formula; symmetry; theory; result
PtAu; P63/mmc; BLYP; "electronic density of states near the Fermi level (within about 0.2 eV) 0.605 states/eV per atom; Fermi-surface average of vF 6.354 10⁵ m/s"
CdYAl; P63/mmc; HSE06 hybrid DFT; "electronic density of states near the Fermi level (within about 0.2 eV) 0.452 states/eV per atom; shear modulus (VRH average) 50.47 GPa; Young's modulus (Voigt–Reuss–Hill average) 121.2 GPa; elastic tensor component C11 150.2 GPa; elastic tensor component C12 37.83 GPa; elastic tensor component C13 39.42 GPa"